At the r²SCAN, from the Fermi surface level, Co2 Fe1 (P4/mmm) shows an average Drude plasma frequency of 6.90 eV.

According to DFT-HSE06, Hg2NpO4 (C2/c) has a calculated Eg^dir of 3.42 eV.

At the DFT-PBEsol level, In1 O2 Sn1 (R-3m) shows a magnetic moment of 0.0 Bohr magnetons per atom.

According to r²SCAN+rVV10, Pb15 Se16 Tl1 (Im-3m) has a rigidity modulus of 26 GPa and an E-modulus of 68 GPa.

According to DFT-r2SCAN, Ag1 N1 Sm3 (Imma) has an enthalpy of formation of -0.8 eV atom⁻¹.

According to r²SCAN+rVV10, N2 Sc1 Ti2 (Immm) has a rigidity modulus of 136 GPa and an E-modulus of 327 GPa.

According to DFT-HSE06, ordered Ba0.5Ca0.5Te2 (I422) has a calculated VBM–CBM gap of 0.9 eV.

At the DFT-r2SCAN level, the (001) surface of KMgBi (P4/nmm) shows a valence band maximum below the vacuum level of 2.3 eV.

At the the study of doping limits (r²SCAN, against HSE06's band edges) level, orthorhombic Cu2ZnSiSe4 shows an EC − EF at the n-type doping limit of 1.05 eV, a lowest Fermi level attainable by p-type doping, referenced to the VBM of 0.03 eV and a larger of the n-type and p-type doping limits of 1.05 eV.

At the DFT-r2SCAN level, the (10-12) surface of Pt2Si3 (P63/mmc) (remark: perhaps lowered by a distortion) shows a surface energy of 1.2 J/m^2.

At the PET-MAD level, a (010)-oriented Ba1 Pd5 Sn3 surface (Cmcm) shows a MLIP molecular adsorption energy of H2O (MLIP-relaxed structures) of -0.66 eV.

According to r²SCAN+rVV10, Al3 Se8 Tl5 (P-42m) has a volume per atom of 27 Å^3/atom.